First-principles data

| crystal | symmetry | theory | result |
|---|---|---|---|
| Nb3AsN | Pm-3m | r2SCAN | mass density 8.172 g/cm³; average nearest-neighbor distance 2.280 Å; a 4.212 Å; mean As-site bond distance (CN = 12) 2.978 Å |
| SrHfPd2Al | I-4m2 | r2SCAN | mass density 7.724 g/cm³; average nearest-neighbor distance 2.794 Å; a 4.276 Å; cell length c 11.90 Å; mean Hf-site bond distance (CN = 4) 2.660 Å |